Simulation summary

- amorphous ternary oxide containing gallium and zinc in a mole ratio of 1 to 2, O atom (neighbours Ga at 1.82 Å (which has 4 O), Zn at 1.92 Å (4 O), Zn at 1.93 Å (4 O); 2.99 Å from the defect) at an O vacancy (charge 0; the missing O was bonded to 4 Zn; nearest metals Zn at 1.5 Å, Zn at 1.5 Å, Zn at 1.8 Å, Ga at 2.9 Å and Zn at 3.0 Å): r2SCAN with a full core hole (remark: such values missed their lab check; a learned potential made the glass) ΔE_onset (O K-edge XAS, relative to the same atom without the defect) -0.45 eV, O K-edge XAS spectral centroid relative to that of the same atom in the absence of the defect 0.09 eV
- beta-Ga2O3 [C2/m], In on Ga's site next to Ti on Ga's site, charge +1, on the Ga site with 6 O at 1.94 to 2.07 Å: r2SCAN meta-GGA average Bader charge of 2 Ga atoms 4.3 Å from the defect center 1.92 e, average Bader charge of 2 Ga atoms 4.6 Å from the defect center 2.00 e